DFT results

| Compound | Functional | Remark | C-H distance in the transition state (breaking bond) [Å] | H-O distance in the transition state (forming bond) [Å] | Magnitude of the transition state's imaginary frequency (rigid slab) [cm-1] | Net Bader charge on the adsorbate in the transition state [e] | Zero-point correction to the forward barrier [eV] |
|---|---|---|---|---|---|---|---|
| elementary step cyclo[C(C(C)(CH$_3$))CHCHC(CH$_2$)CHCH]* + O* -> cyclo[C(C(C)(CH$_2$))CHCHC(CH$_2$)CHCH]* + OH* on the Ru(0001) surface | rev-vdW-DF2 | the barrier may be too low, as DFT didn't follow the whole path | 1.61 | 1.09 | 514 | -1.57 | -0.15 |